First-principles data

1. BPSG (Si28B6P4O75 model, Si:B:P = 14:3:2), reaction P-O + HF → P-F + H-O of one molecule with one P-O bond, initial state with the molecule next to a single representative bond, d(P–O) = 1.56 Å, ∠P–O–Si = 151°, attacked P bonded to 4 O, leaving O to 1 P + 1 Si: r2SCAN+rVV10 (remark: the glass is a bond-switching model) net atomic charge on the attacked P (Bader) 3.78 e, partial charge (Bader) on the leaving O -1.60 e, Bader charge q of the F from the incoming molecule -0.80 e, net Bader charge on the transferring H 0.76 e
2. P-doped silica glass (PSG, atomic P/Si = 1/8, Si32P4O74 supercell), reaction P-O + H2 → P-H + H-O of one molecule with one P-O bond, at the transition state for a representative 1.55 Å P–O bond, attacked P coordinated by 4 O, leaving O by 1 P and 1 Si at 145° to the bond: r2SCAN+rVV10 (remark: the glass is a bond-switching model; the highest of 2 saddles; the H passes by way of another atom; a higher saddle may lie on the way) net atomic charge on the attacked P (Bader) 3.65 e, partial charge (Bader) on the leaving O -1.59 e, Bader charge of the molecule's attacking hydrogen -0.43 e, net Bader charge on the transferring H 0.46 e